First-principles data

- amorphous SiO2 with 4.1 OH per nm², band of the O-H stretch of hydrogen-bonded OH bonded to Si (one mode per cell) at the reacting site before the step O-H* + O-HfBr3* → (O)2HfBr2* + HBr (earlier: HfBr4 binds at O-H and loses Br as HBr), 1.5 nm² cell: GGA-PBEsol (remark: one small patch, and a learned potential made the glass) mean length of the stretching bonds 0.993 Å